Q: What does DFT-PBEsol give for Hf3CrAl2C2 (P3m1)?
A: The calculated band gap is 0.0 eV.